First-principles data

CaMgAsI (Pmm2) by PET-MAD-S 1.6 (machine-learned potential) => E_f -1.12 eV per atom
VAlO3 (R-3) by DFT (PBE) (remark: doubtful: it includes the strain energy of another functional's geometry) => E_f -2.60 eV per atom
TbCo4B4 (P42/nmc) by DFT (PBE) => E_f -0.50 eV per atom
GaAl2AsSb2 (Pm) by PW91 => E_f -0.27 eV per atom
Sb2V4O11 (C2/m) by PBE+U => E_f -2.20 eV per atom
AgRu (P-6m2) by DFT (PBEsol) => E_f 0.59 eV per atom
TaSbF (P3m1) by PBE+D3(BJ) => E_f -0.85 eV per atom
PbGeO2 (P4/nmm) by DFT-LDA (remark: doubtful: it includes the strain energy of another functional's geometry) => E_f -1.25 eV per atom
Ti3Co3GeSi2 (P-6) by DFT (PBE) (remark: doubtful: it includes the strain energy of another functional's geometry) => E_f -0.72 eV per atom
rock-salt SiC (Fm-3m) by DFT (r2SCAN) (remark: doubtful: it includes the strain energy of another functional's geometry) => E_f 0.47 eV per atom; vs lab value: SiC (phase not stated): formation enthalpy = -65.3 kJ/mol (298 K, marked uncertain)
Ga2Te3 (Cc) by vdW-DF-cx => E_f -0.29 eV per atom; vs lab value: Ga2Te3 (F-43m): formation enthalpy = -193 kJ/mol (298 K, calorimetry)
MgZn3S2Se2 (P3m1) by PBEsol+D3 => E_f -0.90 eV per atom
Ta3WSi2 (C2) by DFT (PBE) => E_f -0.44 eV per atom
In2SiS (R3m) by DFT-LDA => E_f -0.11 eV per atom
ZrPtGe (F-43m) by PET-MAD-S 1.6 (machine-learned potential) => E_f -1.10 eV per atom
Lu3Sc2N5 (R-3m) by PET-OMAD-S+D3(BJ) (machine-learned potential) => E_f -1.94 eV per atom